DFT (r2SCAN) predicts that an As dangling bond (backed by two Ga and one As) with added H near the interface of Al2O3 on As-terminated GaAs(001) (bottom As-terminated (001) GaAs/Al2O3 interface #2, site 1.2 Å into GaAs) (remark: one site in one model; a lower structure may be missing; not checked against measurements) has a binding energy (positive if bound) relative to interstitial H 7.3 Å into the GaAs (Fermi level at the VBM of GaAs) of 0.86 eV, a binding energy (positive if bound) relative to interstitial H 7.3 Å into the GaAs (Fermi level at mid-gap of GaAs) of 0.86 eV and a binding energy (positive if bound) relative to interstitial H 7.3 Å into the GaAs (Fermi level at the CBM of GaAs) of 0.38 eV.